Q: What does r²SCAN on r²SCAN+rVV10 geometries give for the reaction Si-N + HF → Si-F + H-N of one molecule with one Si-N bond in Si2N2O glass (for one typical Si–N bond of length 1.75 Å, Si bound to 1 O and 3 N, departing N bound to 3 Si, Si–N–Si angles of 87° and 134° to this bond) (remark: the same calculation in r2SCAN+rVV10 missed its lab check on reaction energies; a learned potential made the glass; other bonds change too)?
A: The reaction energy relative to the gas-phase molecule and the pristine glass (negative = exothermic) is 0.69 eV.

Q: What does HSE06 give for the V_Zn–Mg_Zn pair in InGaZnO4 (P2/m) (Ga and Zn ordered in rows, charge -1, spin 1/2, about C1 symmetry, nucleus: O with 2 Ga at 1.87 to 2.15 Å and 2 Zn at 2.00 to 2.03 Å, 2.53 Å from the atom with the most spin) (remark: this charge is never the stable one)?
A: The atomic p spin population ρ_p (PAW sphere) is 0.066 electrons.

Q: What does PBEsol ΔSCF on r²SCAN+rVV10 geometries give for a C atom (in C14H17Ru; bonded to H, 2 C and Ru, and to Ru of the surface) of the adsorbed product of the step Ru(EtCp)2 → C14H17Ru* + H* (Ru(EtCp)2 dissociates at a C-H bond of an ethyl's CH3) on O-precovered Ru(0001) (0.25 ML, hcp sites, 2×2) (surface concentration Γ = 0.99 nm⁻²) (remark: its lab check passed, but had no case like this; the product may have lower forms)?
A: The binding energy of the C 1s photoemission line (zero at the Fermi level, calibrated using one measured line) is 284.54 eV.

Task: estimate the r²SCAN+rVV10 result for AlMe2Cl adsorbed on AlN(0001), with NH2 on three in four of the top Al atoms and NH3 on the rest (coverage 1.00 per nm², intact) (remark: the slab has an unscreened polarization field).
Answer: length of the shortest adsorbate-to-surface Al-N bond 2.03 Å, shortest N-H···Cl hydrogen bond length, from surface H to acceptor Cl 2.42 Å, maximum change in Al–Cl bond length upon adsorption 0.091 Å and maximum change in Al–C bond length upon adsorption 0.032 Å